DFT results

crystal & system & functional & remark & stable charge with the Fermi level at the VBM of GaAs [e] & stable charge with the Fermi level at the CBM of GaAs [e] \\
\hline
As dangling bond (backed by three Ga) with added OH near the interface of HfO2 on GaAs(110) & 1.1 Å into the GaAs from interface 2, the lower (110) face of GaAs against HfO2 & TASK & one site in one model; shallow levels aren't counted; a lower structure may be missing; the passivant doesn't stay bonded at the defect; the defect moves or rebonds away from this site; its depth differs with its charge & -1 & -2 \\